We ran r²SCAN on BaCuSi3Sr (Fmmm) and found that its mean Bader charge on barium atoms is 1.20 e, its mean Bader charge on strontium atoms is 1.40 e, its mean Bader charge on copper atoms is -0.46 e and its mean Bader charge on silicon atoms is -0.71 e.
We ran r2SCAN with spin–orbit coupling on NaO9P3Pb (P-1) and found that its spin-orbit-induced spin splitting in the valence band is 0.00 meV, its spin-splitting parameter α of the valence band is 0.00 eV Å, its conduction-electron spin splitting is 0.00 meV and its spin-splitting coefficient αCB is 0.00 eV Å.
We ran HSE on C3H7O2N (P-1) and found that its computed Eg is 7.51 eV.
We ran r²SCAN on CsCuH6Pt (P312) and found that its splitting of the top two valence bands is 0.00 eV.
When Al2Rh3Ti (P4/mmm) is calculated with r²SCAN, the Ti 3d projected DOS at the Fermi level (states/eV per Ti atom) is 1.17, the Rh 4d projected DOS at the Fermi level (states/eV per Rh atom) is 0.65 and the Al 3p projected DOS at the Fermi level (states/eV per Al atom) is 0.23.
When Fe3Ru (P4/mmm) is calculated with r²SCAN, the imaginary part of the interband dielectric function at 0.5 eV is 64, the imaginary part of the interband dielectric function at 0.75 eV is 57, the imaginary part of the interband dielectric function at 1 eV is 44, the imaginary part of the interband dielectric function at 1.25 eV is 37, the imaginary part of the interband dielectric function at 1.5 eV is 32 and the imaginary part of the interband dielectric function at 2 eV is 26.
When Ba4Se3Si2Te5 (P1) is calculated with r2SCAN+rVV10, the computed hydrostatic deformation potential of the lowest direct gap (dE/d ln V) is 1.17 eV and the modulus of hydrostatic compression is 29.0 GPa.
We ran r²SCAN on RbC8 (Fddd) and found that its C 2p projected DOS at the Fermi level (states/eV per C atom) is 0.17.
When RhPtSn2 (P-3m1) is calculated with r²SCAN, the ωp is 7.11 eV, the √⟨v_F²⟩ is 9.97 ×10⁵ m/s, the product of resistivity and mean free path is 9.86 ×10⁻¹⁶ Ω m², the lowest free-carrier plasma energy is 5.34 eV, the plasma frequency along the direction where it is highest is 7.85 eV and the electrical resistivity times electron mean free path (ρ·λ) for transport along the best axis is 8.21 ×10⁻¹⁶ Ω m².
When Cs4TeS (P4/mmm) is calculated with HSE, the computed direct band gap is 2.67 eV, the computed E_gap with SO coupling is 2.54 eV and the computed direct band gap with SOC is 2.54 eV.
We ran r²SCAN on O6RhSmSr3 (R-3c) and found that its samarium 5d occupation number per atom is 1.4, its centroid of the occupied Sm 5d PDOS (E_VBM = 0) is -3.39 eV, its rhodium 4d occupation number per atom is 7.3, its centroid of the occupied Rh 4d PDOS (E_VBM = 0) is -2.42 eV, its oxygen 2p occupation number per atom is 5.1 and its centroid of the occupied O 2p PDOS (E_VBM = 0) is -2.91 eV.
When Au3Ba6Br2 (C2/m) is calculated with r²SCAN, the ωp is 1.51 eV, the √⟨v_F²⟩ is 2.59 ×10⁵ m/s, the product of resistivity and mean free path is 58.5 ×10⁻¹⁶ Ω m², the lowest free-carrier plasma energy is 1.29 eV, the plasma frequency along the direction where it is highest is 1.75 eV and the electrical resistivity times electron mean free path (ρ·λ) for transport along the best axis is 43.1 ×10⁻¹⁶ Ω m².
When BrCl5Ge3 (C2/m) is calculated with r2SCAN+rVV10, the average volume per atom is 27.3 Å^3/atom.
We ran r²SCAN on VZnAl2 (I-4m2) and found that its ⟨ε2^inter⟩ (800–2500 nm) is 19.
When C6H5AsN2S2 (P-1) is calculated with HSE, the computed Eg is 2.20 eV.
We ran r²SCAN on CaAgSF (P4/nmm) and found that its me* is 0.41 m0.
We ran r²SCAN on EuO6SnTe (P312) and found that its tin 5p occupation number per atom is 0.9, its EF-referenced center of mass of the occupied Sn 5p partial DOS is -7.21 eV, its tellurium 5s occupation number per atom is 0.8, its EF-referenced center of mass of the occupied Te 5s partial DOS is -12.76 eV, its tellurium 5p occupation number per atom is 1.3 and its EF-referenced center of mass of the occupied Te 5p partial DOS is -8.57 eV.
When Al3Au4Mg2 (Cmce) is calculated with r²SCAN, the gold 5d occupation number per atom is 9.6, the EF-referenced center of mass of the occupied Au 5d partial DOS is -5.65 eV, the aluminum 3p occupation number per atom is 2.7 and the EF-referenced center of mass of the occupied Al 3p partial DOS is -3.92 eV.
When BeO2Rb2 (C2/m) is calculated with r²SCAN, the mean Bader atomic volume of rubidium is 27.6 Å^3, the mean Bader atomic volume of beryllium is 1.7 Å^3 and the mean Bader atomic volume of oxygen is 20.9 Å^3.
When KAgPuBr6 (P-31c) is calculated with r2SCAN+rVV10, the magnitude of the Pu spin magnetic moment with spin-orbit coupling is 3.83 μ_B.
We ran r²SCAN on Ga3MnPt12 (P4/mmm) and found that its gallium 4p occupation number per atom is 2.1 and its EF-referenced center of mass of the occupied Ga 4p partial DOS is -5.01 eV.
We ran r²SCAN on SnVZr (P4/nmm) (remark: With all its spins parallel, the crystal lies 123 meV per spin above this order in r2SCAN, which is far less than in the model. So its spins don't follow the model, and none of these values can be relied on) and found that its average vanadium spin moment with its induced spin polarisation included is 1.51 μ_B.
When O6RhSr2Zn (P2_1/c) is calculated with HSE, the computed direct band gap is 1.21 eV.
We ran r²SCAN on V5Ni4Pt (P4/mmm) (remark: metallic, and in good metals electrons carry most of the heat) and found that its B/G ratio is 2.14, its speed of longitudinal sound waves is 6.02 km s⁻¹, its transverse sound velocity is 3.23 km s⁻¹, its average acoustic velocity is 3.60 km s⁻¹, its Debye temperature is 465 K and its theoretical minimum κL is 1.3 W m-1 K-1.
When CaF11Tc2 (I4/mcm) is calculated with r²SCAN, the formation enthalpy is -2.75 eV/atom.
When AuCu2GaSc4 (R-3m) is calculated with r²SCAN, the bulk modulus B is 99 GPa.
We ran r2SCAN+rVV10 on La5S2Se5 (C2/m) and found that its formation enthalpy is -2.37 eV/atom.
We ran r2SCAN+rVV10 on NiTe3TlU (Cmcm) and found that its formation enthalpy is -0.60 eV/atom.
We ran HSE on BaI4Yb (P2/m) and found that its computed Eg is 2.79 eV.
We ran r²SCAN on GeSb7Zr4 (Pm) and found that its Zr 4d projected DOS at the Fermi level (states/eV per Zr atom) is 0.37, its Ge 4s projected DOS at the Fermi level (states/eV per Ge atom) is 0.045, its Ge 4p projected DOS at the Fermi level (states/eV per Ge atom) is 0.11, its Sb 5s projected DOS at the Fermi level (states/eV per Sb atom) is 0.023 and its Sb 5p projected DOS at the Fermi level (states/eV per Sb atom) is 0.17.
We ran r2SCAN+rVV10 on C6H16Cl4CoN2 (C2/c) and found that its formation enthalpy is -0.42 eV/atom.
We ran r2SCAN+U on Ba3IrNiO9Ru (P-3m1) and found that its mean Bader atomic volume of barium is 21.7 Å^3, its mean Bader atomic volume of nickel is 8.5 Å^3, its mean Bader atomic volume of ruthenium is 9.7 Å^3, its mean Bader atomic volume of iridium is 11.0 Å^3 and its mean Bader atomic volume of oxygen is 12.2 Å^3.